Calculated properties

Formula & Case & Functional & Remark & Ground-state q_Bader(Mo) [e] & Bader charge of Mo with the core hole (hole charge included) [e] & Highest minus lowest initial-state Mo 3d5/2 core-level shift (CLS) among like atoms [eV] \\
\hline
adsorbate-free Mo(110) & surface Mo atom (bonded to 10 Mo, and to Al of the adsorbate; level with the adsorbate-free surface's top heavy atom; one of 3 alike) beside the adsorbed product of the step AlMe* → Al* + Me* (earlier: AlMe3 monomer dissociates at its bond to Me, then the fragment gives Me to the face), adsorbate coverage of 0.89 per nm² & r2SCAN on r2SCAN+rVV10 geometries & the product may have lower forms & -0.33 & -0.78 & 0.22 \\